Calculated properties

Compound; Space group; System; Theory; Remark; Result
amorphous SiO2 on amorphous InGaZnO4; -; "Ga atom (bonded to 3 O at 1.86 to 1.91 Å and 1 N at 1.87 Å; bonded to the added N; 2.6 Å into the amorphous InGaZnO4 from the interface) at an O vacancy with added N (charge -1; 1.3 Å into the amorphous InGaZnO4 from the interface) in a stack"; HSE06 ΔSCF; "atoms' shifts narrowly missed their lab check; one small model of the interface"; core-level Ga 2p binding-energy shift (relative to the mean line inside the amorphous InGaZnO4 without the defect) -0.87 eV
Pca2₁ ZrO2 with 6.25% Sn on the cation sites; -; (111)-oriented film at +2% epitaxial strain, biaxial, one Zr30Sn2O64 special quasirandom structure, uniform switching through the t-phase; HSE06 on r2SCAN+rVV10 geometries; -; computed band gap (at the transition state) 5.4 eV
gallium nitride; -; Li_Ga–S_N pair, charge 0, spin 1/2, about Cs symmetry, nucleus: N with 4 Ga at 1.94 to 1.96 Å, 3.0 Å from the atom with the most spin, mean of 2 alike; DFT-HSE06; -; net p spin on the atom (in its PAW sphere) 0.031 electrons
clean Ir(111) surface; -; "C atom (in CO; bonded to O, and to Ir of the surface; one of 2 alike) of reacted dicobalt hexacarbonyl tert-butylacetylene (split into C10H9Co2O4 (on Ir), 2 × CO (on Ir) and H (on Ir)), θ = 0.63 nm⁻²"; PBEsol ΔSCF on r2SCAN+rVV10 geometries; "its lab check passed, but had no case like this; other products may be lower"; core-level C 1s binding energy (from the Fermi level, calibrated to one measured line) 286.29 eV
product complex of the gas-phase ligand exchange Ni(tmeda)Cl2 + Al(CH3)3 → Ni(tmeda)(CH3)Cl + Al(CH3)2Cl; -; "triplet; tmeda: tetramethylethylenediamine"; ωB97X-V; -; "Al-Cl distance (bond that the reaction forms) 2.27 Å; Al-Cl Mayer bond order (bond that the reaction forms) 0.69"
hydroxylated m-ZrO2(-111) at a bridging OH coverage of 4.5 nm⁻²; -; Si atom (bonded to H and 3 N) of intact adsorbed SiH(NMe2)3, θ = 0.75 nm⁻²; r2SCAN on r2SCAN+rVV10 geometries; a bond of the surface opens; "Bader charge of Si (ground state) 2.95 e; Bader charge of Si (with the core hole, counting its charge) 2.65 e; adsorbate's gain of Bader electrons with the core hole (which overstates the charge transfer) 0.14"
amorphous In-Ga oxide (In:Ga = 1:2); -; "In atom (bonded to 5 O; 3.50 Å from the defect) at an O vacancy (charge +2; the missing O was bonded to 3 Ga; nearest metals Ga at 1.9 Å, Ga at 2.1 Å, Ga at 2.4 Å, Ga at 3.1 Å and In at 3.3 Å)"; HSE06 on r2SCAN geometries; "such values missed their lab check, which had only other elements; a learned potential made the glass"; quadrupole coupling C_Q of ¹¹⁵In 222 MHz
fluorinated m-HfO2(-111) (18.3 F/nm²); -; recoil ejection of HfF from the surface, HfF kicked collectively along the outward normal, 3 Hf–O + 4 Hf–F bonds to the surface, Hf depth 1.78 Å below the top atom, cell area 1.31 nm², 0 K; r2SCAN molecular dynamics; "not checked against measurements; it probably comes clear as an ion, and the cost of making it neutral is counted; may be off, as the trajectory didn't conserve energy well; the threshold for a recoil of one of its atoms alone could be quite different"; threshold recoil energy (at which the Hf leaves as HfF3) 13.5 eV
F at the Σ7 (0001) twist grain boundary in hcp Ru; -; substituting for Ru, 0.75 solute atoms per nm²; LAK + Landauer transport; "the same calculation in r2SCAN missed its lab check on pure metals' clean boundaries; may not be converged"; "specific resistance added to the clean boundary's -0.006 fΩ m²; specific resistance 0.628 fΩ m²; mean electron reflection probability 51.5 %; Landauer conductance per area 0.8209 ×10¹⁵ S/m²"
Al-terminated NiAl(100) slab with Sc substituted at one Al site 2.9 Å below the surface; -; -; rev-vdW-DF2; this method missed its lab check on pure metals; segregation energy (from the like site 5.7 Å deep, negative if this site is favored) -0.25 eV
C-doped m-ZrO2 (P21/c), 3.12% of anion sites substituted, with 3.12% compensating O vacancies; -; Zr32C2O60 cell at its equilibrium lattice parameters; r2SCAN+rVV10; -; "monoclinic angle 99.6 degrees; volume per cation site 35.42 Å³"
InGaZnO4; P2/m; N on O's site next to a vacancy of In, Ga and Zn ordered in rows, charge +1, C1 symmetry, local vibrational mode: the 2nd highest of 3 found about its light atoms, an asymmetric O-N-O stretch; HSE06 at r2SCAN's lattice; "its lab check passed, but had no case like this; the defect has a further local mode, which wasn't calculated"; harmonic wavenumber 917 cm-1
pyridine adsorbed on β-Si3N4(0001) with 6.0 Cl and 6.0 NH per nm²; -; coverage 0.67 per nm², intact; r2SCAN+rVV10; -; shortest nonbonded distance from adsorbate H to surface Cl 2.91 Å
anatase TiO2(001) hydroxylated to 4.7 terminal OH groups/nm²; -; "surface Ti atom (bonded to 5 O, and to I of the adsorbate; 1.6 Å below the adsorbate-free surface's top heavy atom; one of 3 alike) beside intact adsorbed HfI4, θ = 0.78 nm⁻²"; r2SCAN+rVV10; the real surface's full reconstruction is left out; "shortest bond length Ti-O 1.85 Å; longest bond length Ti-O 1.97 Å; bond length Ti-I (to the adsorbate) 3.07 Å"
a-In-Zn-O (cation ratio In:Zn = 2:1); -; "O atom (bonded to 3 In and 1 Zn; 2.34 Å from the defect) at an O vacancy (charge 0; the missing O was bonded to 3 In and 1 Zn; nearest metals Zn at 1.8 Å, In at 1.8 Å, In at 2.5 Å, In at 2.7 Å and Zn at 3.8 Å)"; DFT-r2SCAN; "such values missed their lab check; a learned potential made the glass"; "quadrupole coupling C_Q of ¹⁷O -2.23 MHz; field-gradient asymmetry η 0.68"
a regular Zn-O bond near the interface of amorphous Al2O3 on ZnO(11-20); -; 0.1 Å into the ZnO from interface 1, total charge 0, reaction: Zn-O + H2 → Zn-H + H-O; RPBE + transition-state theory with a kT/h prefactor; "one path at one site in one model; not checked against measurements"; "log10 of the zero-point-corrected reverse rate per second (at 125 °C) 7.5; log10 of the zero-point-corrected reverse rate per second (at 400 °C) 9.9"
gaseous SiEtF; -; name: ethylfluorosilicon; binary-encounter-Bethe (BEB) theory on G0W0 levels//ωB97X-D3(BJ); not checked against measurements; "total electron-impact ionization cross section at 70 eV 10.2 Å²; total electron-impact ionization cross section at 100 eV 10.0 Å²; total electron-impact ionization cross section at 200 eV 8.00 Å²; total electron-impact ionization cross section at 500 eV 4.73 Å²; total electron-impact ionization cross section at 1000 eV 2.88 Å²"
silicon; -; Si_i defect, total magnetization (μB): 1 for q = +1, 0 for q = 0, metastable minimum for q = 0; DFT-HSE06; one charge is never the lowest (negative U); "transition level above valence band (+1/0) 0.74 eV; transition level below conduction band (+1/0) 0.40 eV"
amorphous mixed oxide of indium, gallium and zinc in the atomic proportions 1:4:1; -; "Ga atom (bonded to 4 O and 1 H; to 5 O without the defect; 1.93 Å from the defect) at an O vacancy holding one H (charge -1; as H on metal; the missing O was bonded to 1 In and 2 Ga; nearest metals Ga at 1.8 Å, Ga at 2.0 Å, In at 2.5 Å, Zn at 3.3 Å and Ga at 3.4 Å)"; LAK on r2SCAN geometries; "such values missed their lab check; a learned potential made the glass; it may ionize in a larger cell; metals trap two of the electrons, and in HSE06 such forms are almost never as stable as charge +1; the sign means little, as η is near 1"; quadrupole coupling C_Q of ⁷¹Ga -19.3 MHz
4H-SiC; P63mc; Ga on Si's site next to interstitial H, 4H polytype, charge -1, spin 1/2, on the quasi-cubic site of Si, about Cs symmetry, nucleus: Si with 4 C at 1.89 to 1.91 Å and 1 H at 2.00 Å, 2.0 Å from the atom with the most spin; DD-PBE0 on HSE06 geometries; "this charge is never the stable one; the isotropic part lacks core polarization"; "isotropic ²⁹Si hyperfine coupling a -36.9 MHz; axial ²⁹Si hyperfine coupling b (A∥ = a + 2b) 0.41 MHz"
indium phosphide; F-43m; periodically ordered alloy containing 1 Be_In per 8 In lattice sites, F-43m In7BeP8 cell, zero net charge, [111] tensile loading, transverse and shear stresses relaxed; DFT-r2SCAN; -; "distance between the Be-P neighbours that the load stretches most (at 10% tensile strain) 2.884 Å; distance between the Be-P neighbours that the load stretches most (at 12.5% tensile strain) 3.253 Å; distance between the Be-P neighbours that the load stretches most (at 15% tensile strain) 3.482 Å; distance between the Be-P neighbours that the load stretches most (at 17.5% tensile strain) 3.672 Å; distance between the Be-P neighbours that the load stretches most (at 18.9% tensile strain) 3.783 Å; distance between the Be-P neighbours that the load stretches most (at 19.5% tensile strain) 3.838 Å"
homogeneous gas reaction AlH(CH3)2 + CF3 → AlH(CH2)(CH3) + CHF3 (abstraction route); -; -; PBE0-D3(BJ)//ωB97X-D3(BJ); the same calculation in ωB97M-V missed its lab check on activation energies; activation enthalpy at 298 K (from separated reactants, doublet path) 22.5 kJ/mol
GaAs(110) passivated with one OH group on every outermost Ga and one H atom on every outermost As; -; band of the Ga-O stretch of OH bonded to Ga (4 modes per cell) at the reacting site after the step O-H* + MoO2Cl2 → O-MoO2Cl* + HCl, lateral cell size 1.4 nm²; rev-vdW-DF2; "not checked against measurements; the product may have lower forms"; infrared intensity (per cell, field normal to the surface) 34 km/mol
prereaction complex for the ligand exchange InH2(CH3)(g) + BH3(g) → InH3(g) + BH2CH3(g); -; multiplicity = 1; ωB97M-V//ωB97X-D3(BJ); not checked against measurements; enthalpy at 298 K relative to the separated reactants -134.9 kJ/mol
cubic yttrium oxide; -; Ca_Y–F_O pair, charge +1, spin 1/2, on the Y site with 6 O at a mean 2.28 Å, about C1 symmetry, nucleus: Ca with 5 O at 2.28 to 2.48 Å and 1 F at 2.43 Å, part of the defect, 2.48 Å from the atom with the most spin; DD-PBE0 on HSE06 geometries; -; "quadrupole coupling eQVzz/h of ⁴³Ca -4.75 MHz; net spin on the atom (in its Voronoi cell) -0.001 electrons"
(100)-oriented HfF4 surface; -; reaction Hf(SCH3)3* + F* + CH3SH(g) → Hf(SCH3)4* + HF(g) at a top Hf atom (originally bonded to 6 F), lateral cell area of 1.52 nm²; RPBE//r2SCAN+rVV10; "not checked against measurements; a state may be metastable"; reaction energy of the ligand's uptake 1.75 eV
gas-phase oxidative addition IrCp + HCl → IrHCpCl; -; -; PBE0-D3(BJ)//ωB97X-D3(BJ); "the same calculation in ωB97M-V missed its lab check on transition metals' reaction enthalpies; strong spin-orbit coupling is left out"; reaction enthalpy at 298 K -343.0 kJ/mol
cubic osmium monosilicide; Pm-3m; isolated [111] wire in vacuum, 0.87 nm in diameter,, 24-atom Os12Si12 repeat unit; RPBE on rescaled r2SCAN geometries; not checked against measurements; "excess energy over the bulk crystal (0 K) 0.748 eV/atom; excess energy per nominal surface area (0 K) 2.02 J/m²"
amorphous mixed oxide of indium, gallium and zinc in the atomic proportions 3:1:1; -; "O atom (bonded to 4 In; 3.06 Å from the defect) at interstitial H (charge -1; as a hydroxyl; nearest metals Ga at 2.5 Å, In at 2.6 Å, In at 2.6 Å, Ga at 2.6 Å and In at 3.1 Å)"; LAK on r2SCAN geometries; "such values missed their lab check; a learned potential made the glass; metals trap two of the electrons, and in HSE06 such forms are almost never as stable as charge +1"; quadrupole coupling C_Q of ¹⁷O 1.40 MHz
initially bare NbN(100), after adsorbing 15.5 H per nm²; -; 0.78 nm² cell; r2SCAN+rVV10; "a rebuilt layer, which a real surface needn't reach; from a provisional projection"; "mean ICOHP of the intact back bonds to N before the modification (surface Nb bonded to 1 H of the added atoms) -3.56 eV; mean ICOHP of the intact back bonds to N after the modification (surface Nb bonded to 1 H of the added atoms) -3.40 eV"
the gas-phase dissociative electron attachment e⁻ + BMe2(OPh) → BMe(OPh) + CH3⁻; -; -; CCSD(T)//ωB97X-D3(BJ); not checked against measurements; thermochemical threshold energy at 0 K 4.38 eV
orthorhombic YCoGe2; Cmcm; monocrystalline, zero surface specularity, mean over crystallographic orientations; r2SCAN + a Boltzmann size-effect model; "not checked against measurements; its bulk resistivity comes from a calculation that missed its lab check"; "thin-film resistivity at 295 K (5 nm thick) 50.1 μΩ cm; thin-film resistivity at 295 K (10 nm thick) 39.8 μΩ cm; thin-film resistivity at 295 K (20 nm thick) 34.5 μΩ cm; thin-film resistivity at 295 K (50 nm thick) 31.6 μΩ cm"